Computed values

Crystal, Theory, Remark, per-path rate constant for hopping in the lowest-barrier direction at 25 °C [s⁻¹], per-path rate constant for hopping in the lowest-barrier direction at 100 °C [s⁻¹]
"a single Ag adatom on Si(111), with one Cl on each top Si atom", transition-state theory on PBEsol with r²SCAN+rVV10's prefactor, the same calculation in r2SCAN+rVV10 missed its lab check on barriers, 1e+10, 2.9e+10